First-principles data

Task: estimate the r2SCAN+U result for CeCu2F8Tl (space group No. 97).
Answer: valence band edge splitting ΔE_v between spin channels 1.86 eV and conduction band edge splitting ΔE_c between spin channels 2.39 eV

Task: estimate the r2SCAN+U result for AsCrInO6 (space group No. 102).
Answer: valence band edge splitting ΔE_v between spin channels 0.17 eV and conduction band edge splitting ΔE_c between spin channels 1.85 eV

Q: What does r2SCAN+rVV10 give for Cs4LaCe3S8 (space group R-3m)?
A: The valence band edge splitting ΔE_v between spin channels is 2.04 eV and the conduction band edge splitting ΔE_c between spin channels is 0.08 eV.

Task: estimate the r2SCAN+rVV10 result for CsS3UZn (space group No. 63).
Answer: valence band edge splitting ΔE_v between spin channels 2.99 eV and conduction band edge splitting ΔE_c between spin channels 0.18 eV